DFT results

With PBEsol, we obtain for the band of the symmetric C-H stretch of CH3 bonded to Si (3 modes per cell) at the reacting site after the step O-H* + SiMe3(NMe2) → O-SiMe3* + HNMe2 on hydroxylated α-quartz SiO₂(0001) with 9.7 geminal Si–OH per nm² (slab model with a cell area of 1.4 nm²) (remark: the product may have lower forms) a mean length of the stretching bonds of 1.103 Å.

Calculations on the band of the symmetric C-H stretch of CH3 bonded to N (2 modes per cell) at the reacting site after the step SiMe3* → SiMe2* + Me* (earlier: SiMe3(NMe2) dissociates at its bond to NMe2) on pristine Al(111) (slab model with a cell area of 1.1 nm²) with r2SCAN+rVV10 (remark: the product may have lower forms) yield a mean length of the stretching bonds of 1.097 Å and a Cartesian force constant between the bond's two atoms (along the bond) of 28.7 eV/Å².

Calculations on the band of the antisymmetric C-H stretch of CH3 bonded to three Ru (6 modes per cell) at the reacting site after the step AlMe2* → AlMe* + Me* (earlier: AlMe3 monomer dissociates at its bond to Me) on bare Ru(0001) (1.0 nm² cell) with r2SCAN+rVV10 (remark: one Me had left the Al atom beforehand, which the equation doesn't show; the product may have lower forms) yield a mean length of the stretching bonds of 1.116 Å and a Cartesian force constant between the bond's two atoms (along the bond) of 24.8 eV/Å².

With r2SCAN+rVV10, we obtain for the band of the Si-B stretch of BH2 bonded to Si and Sn (one mode per cell) at the reacting site after the step BH3(g) → BH2* + H* (at the two atoms of one dimer (bare Si and bare Sn)) on clean Si(001)-2×1 (2.4 nm² cell) (remark: the product may have lower forms) a mean length of the stretching bonds of 2.074 Å and a Cartesian force constant between the bond's two atoms (along the bond) of 5.7 eV/Å².